First-principles data

| compound | symmetry | system | theory | result |
|---|---|---|---|---|
| Cu | Fm-3m, No. 225 | adsorbed Si* on the (111) facet, surface: vicinal (332) (unreconstructed), step: B (close-packed, triangular microfacet), terrace width: 11.7 Å, coverage: 1 Si/7.6 Å of step, site: mid-terrace fcc hollow, coordination: 3 Cu_terrace | PBEsol | perpendicular distance d<sub>⊥</sub> above the bulk-terminated terrace 1.65 Å; shortest Si-Cu interatomic distance 2.28 Å |
| Rh | Fm-3m, No. 225 | molybdenum impurity atom on the (111) facet, unreconstructed vicinal (332) surface, close-packed B-type steps (triangular microfacet), terrace width 12.3 Å, Mo adatom in an fcc hollow site on the terrace, one per 8.0 Å of step length | PBEsol | perpendicular distance d<sub>⊥</sub> above the bulk-terminated terrace 1.63 Å; shortest Mo-Rh interatomic distance 2.28 Å |
| Mo | Im-3m, No. 229 | zinc impurity atom on the (110) facet, Zn embedded in the topmost layer midway between steps, replacing one Mo, Zn–Zn spacing 8.1 Å parallel to the steps, which run along [1-11] between 11.5 Å terraces on non-reconstructed vicinal (5 4 -1) | PBEsol | perpendicular distance d<sub>⊥</sub> above the bulk-terminated terrace 0.10 Å; shortest Zn-Mo interatomic distance 2.76 Å |